DFT results

r2SCAN ΔSCF on r2SCAN+rVV10 geometries predicts that a surface Ti atom (bonded to 5 O, and to F of the adsorbate; 2.2 Å below the adsorbate-free surface's top heavy atom) beside reacted F2 (split into 2 × F (on Ti)) on chlorinated rutile TiO2(110), with 2.6 terminal Cl and 2.6 bridging Cl per nm² (coverage 0.87 per nm²) (remark: its lab check passed, but had no case like this; the substrate's Ti line converged slowly; other products may be lower; less sure, as electrons probably drifted into a level that the hole pulls down; less sure for a transition metal in a compound) has a core-level Ti 2p3/2 binding-energy shift (relative to the substrate's own line) of 0.45 eV and a final-state (screening) part of the Ti 2p3/2 shift (relative to the substrate's own line) of 0.34 eV.